First-principles data

- Sr3Fe3Si2NbO14 [P321], Sb substituting for Si, 1 in 6: LDA (remark: not the ground state) total magnetic moment per cell 44 Bohr magnetons, largest single-site spin moment (m_max) 3.873 Bohr magnetons
- ZnHgMgS3 [P3m1], Bi_{Hg} (site 2 of 2), 1 out of 8: r2SCAN+rVV10 calculated largest energy gap near the Fermi level 1.148 eV, calculated E_LUMO − E_HOMO 0.000 eV
- NbSiC2 [Pmn21], (100) surface, 7.9 Å film: r2SCAN+D3(BJ)-ATM calculated band gap 0.00 eV
- La2GaAl5 [Amm2], (010) surface, 13.2 Å film: HSEsol+SOC E_vac − E_F 3.49 eV
- Y2PdGa [P4/mmm], (110) surface, 4.9 Å film: HISS E_vac − E_F 3.45 eV
- inverse spinel diiron nickel tetraoxide [Imma]: PBEsol (remark: doubtful) DOS near E_F (about ±0.4 eV) 0.556 states/eV per atom, spin polarisation near the Fermi level -80.49 %, largest single-site spin moment (m_max) 3.221 Bohr magnetons [measured: NiFe2O4 (inverse spinel, Fd-3m): ordered moment = 4.73 μB (for Fe, octahedral B site, neutron diffraction)]
- PtIr2Fe(100) [I-4m2], slab thickness = 3.8 Å: HSE06 total magnetic moment per atom 1.13 μB/atom
- ZnCdMgTe3 [Cm]: HSE06 lattice parameter a 14.99 angstrom, b-axis lattice constant 4.511 angstrom, length of lattice vector c 6.402 angstrom, mass density 4.963 g cm⁻³, average distance from each atom to its closest neighbor 2.717 angstrom, conventional unit cell angle β 115.3 degrees
- Zn2Cu2PdTi2(10-11) [R-3m], slab thickness = 3.6 Å: PET-OMat-S (machine-learned potential) E_surf 1.54 J/m^2
- Al4Nb2La [I4/mmm], v_{La}^{×}, 28-atom simulation cell: PBEsol DOS near E_F (about ±0.4 eV) 0.680 states/eV per atom
- CdPbTa2O7 [Imma]: HSE06 calculated band gap 3.46 eV
- InFe2Nb [Fm-3m]: PBEsol volume per atom 13.9 Å3/atom
- Ag3Au8, thin (100)-oriented layer, thickness ≈ 13 Å, indexed as {510} in the underlying cubic cell, Cu substituted for the outermost Au: PBEsol E_vac − E_F 4.79 eV
- Mg7ZnO8 [Cm], neutral O interstitial, 32-atom cell, from the pure elements: SevenNet-l3i5 (machine-learned potential) defect formation energy 1.77 eV
- Pd6Ge2Sb(10-10) [P-62m], slab thickness = 6.2 Å: PET-OMat-S (machine-learned potential) E_surf 1.19 J/m^2
- RhCr8(101) [I4/mmm], slab thickness = 10.8 Å: HSE06 calculated band gap 0.00 eV
- V7Ru [I4/mmm], (100) surface, 10.5 Å film: PBEsol E_vac − E_F 4.80 eV
- InBa3Se4Cl [I4/mcm]: DSH calculated largest energy gap near the Fermi level 3.987 eV, calculated E_LUMO − E_HOMO 3.987 eV
- Ti2N2S [P63/mmc], Sb_{S}, 1 out of 6: HSE06 DOS near E_F (about ±0.4 eV) 0.097 states/eV per atom
- CdCo3N [Pm-3m], O_{N}, O doping level: 25%: optB88-vdW DOS near E_F (about ±0.4 eV) 1.003 states/eV per atom, spin polarisation near the Fermi level -46.59 %, total magnetic moment per cell 12.44 Bohr magnetons, largest single-site spin moment (m_max) 1.085 Bohr magnetons
- Sn2Pt5 [P4/mmm]: LDA DOS near E_F (about ±0.4 eV) 0.278 states/eV per atom
- ZnCd4Se5(11-20) [R3m], slab thickness = 6.3 Å: r2SCAN E_surf 0.38 J/m^2
- InCrO3 [R-3], (0001) surface, 9.4 Å film: PBEsol+DMFT maximum long-time d-shell magnetic moment in the paramagnetic phase 2.929 Bohr magnetons, instantaneous d-shell moment (maximum over sites) 3.064 Bohr magnetons
- Ir3Ru(111) [Pm-3m], slab thickness = 6.6 Å: PBEsol E_vac − E_F 5.34 eV